At the r2SCAN level, Rh2MgCa2 (P4/mbm, #127) shows a formation energy per atom of -0.4 eV per atom.
According to PBEsol, the (110) surface of PuSb2 (Cmce) (8.6 Å film) has an average nearest-neighbor distance of 2.979 Å, a separation of the film's two opposite outermost atomic planes of 6.472 Å and a min. internuclear distance of 2.886 Å.
According to HSE06, a Ga2IrLa5(100) slab (Pbam, #55) (7.9 Å film) has a theoretical band gap Eg of 0.0 eV.
According to r2SCAN, MgCr5Te8 (F-43m) has a lattice constant a of 11.54 Å, a density of 5.637 g cm⁻³, an average nearest-neighbor distance of 2.730 Å and an average distance between Te and its 4 nearest neighbours of 2.753 Å.
At the PBEsol level, a ReSc6O12(10-11) slab (R-3, #148) (11.7 Å film) (remark: doubtful: the gap is so narrow that the bands may be crossed or inverted) shows a theoretical band gap Eg of 0.1 eV.
According to LDA, a CuUSb2(101) slab (P4/nmm, #129) (7.8 Å film) has a density of electronic states g(E) within roughly 0.2 eV on either side of the Fermi level of 2.651 states/eV per atom, a spin polarization P close to the Fermi level of 78.57 % and a largest local magnetic moment (spin contribution) of 2.225 μ_B.
According to r2SCAN, La2MgGe2 (P4/mbm, #127) has a density of electronic states g(E) within roughly 0.4 eV on either side of the Fermi level of 0.322 states/eV per atom.
At the HSE06 level, an Y substitutional on Ca in CaSrGe (P4/nmm, #129) (1 in 8) (remark: doubtful: it includes the strain energy of another functional's geometry) shows a substitution energy of 0.0 eV.
At the rVV10 level, the (0001) surface of Au2Sb (P63/mmc) (8.6 Å film) shows a work function φ of 4.9 eV.
According to HSE06, a TlKCl2(110) slab (Fm-3m, #225) (5.3 Å film) has a γ_surf of 0.1 J m⁻².
At the HSE06 level, an AlRh5Ti4(110) slab (P4/mmm, #123) (8.2 Å film) shows a theoretical band gap Eg of 0.0 eV.
At the r²SCAN+SOC level, PtTi10Sb5 (I422, #97) shows a density of electronic states g(E) within roughly 0.4 eV on either side of the Fermi level of 0.829 states/eV per atom.
According to HSE06, Ni2MgO4 (I4_1/amd, #141) has a theoretical largest energy gap near the Fermi level of 1.741 eV, a theoretical ε(lowest unoccupied) − ε(highest occupied) of 1.741 eV and a largest local magnetic moment (spin contribution) of 0.879 μ_B.
According to MACE-MPA-0 (machine-learned potential), a neutral Cl vacancy in Cs2PbCl6 (P-3) (27-atom cell, from the pure elements) has an E_form of 1.0 eV.
At the PBEsol level, Ag7Au (P-1) shows an average volume per atom of 17 Å^3/atom.
At the r2SCAN level, a neutral P vacancy defect in In4PAsSb2 (P-4m2, #115) (32-atom cell) shows a theoretical ε(lowest unoccupied) − ε(highest occupied) of 0.000 eV.